Computed values

[PBEsol] rhombohedral PtCdF6 (R-3m) (remark: doubtful): cell parameter a = 8.513 angstrom, average of the 12 shortest interatomic distances from the Cd site = 2.824 angstrom
[PBE] 4H-ZnS (P63mc): cell parameter a = 3.847 angstrom, c = 12.59 angstrom, density = 4.012 g/cm³, average distance from each atom to its closest neighbor = 2.356 angstrom [measured: a = 3.82, c = 12.48 Å (4H); ZnS (phase not stated): density 4.09 g/cm³ (298 K, CVD)]
[rVV10] trigonal VHf3S8 (P-3m1): cell parameter a = 3.598 angstrom, c = 23.10 angstrom, density = 5.404 g/cm³, average distance from each atom to its closest neighbor = 2.529 angstrom, distance from hafnium to the closest atom in its first coordination shell = 2.554 angstrom, maximum distance from Hf to its first-shell neighbors = 2.554 angstrom
[rev-vdW-DF2] rhombohedral PbGaTe (R-3m), ε_biax = -1.5% in the (0001) plane: cell parameter a = 3.902 angstrom, c = 43.12 angstrom, density = 7.087 g/cm³, average distance from each atom to its closest neighbor = 2.730 angstrom, distance from gallium to the closest atom in its first coordination shell = 2.660 angstrom, maximum distance from Ga to its first-shell neighbors = 2.870 angstrom
[PBE] tetragonal RuTiSr2O6 (P4/mmm): cell parameter a = 3.931 angstrom, c = 7.948 angstrom, density = 5.680 g/cm³, average distance from each atom to its closest neighbor = 2.123 angstrom
[PBE] rhombohedral Ni12LaC6 (R-3m): cell parameter a = 9.386 angstrom, c = 7.477 angstrom
[rev-vdW-DF2] trigonal B2NP (P3m1): cell parameter a = 2.792 angstrom, c = 19.02 angstrom, density = 2.583 g/cm³, average distance from each atom to its closest neighbor = 1.705 angstrom
[PBE] rhombohedral Bi, under 6 GPa: cell parameter a = 4.462 angstrom, c = 11.19 angstrom, density = 10.79 g/cm³, average distance from each atom to its closest neighbor = 3.059 angstrom, distance from bismuth to the closest atom in its first coordination shell = 3.059 angstrom, maximum distance from Bi to its first-shell neighbors = 3.059 angstrom [measured: Bi (rhombohedral, R-3m) at ambient pressure: density 9.8 g/cm³ (298 K); Bi (α, R-3m) at ambient pressure: a = 4.546, c = 11.862 Å (298 K, hexagonal cell, average of several determinations)]